We ran hybrid DFT (HSE06) on a substitutional Ag impurity at the Al site (Ag_Al) (site 3 of 4) in Al9CoMoNb (space group P312, no. 149) (1-in-27 replacement) and found that its substitutional energy is 1.43 eV.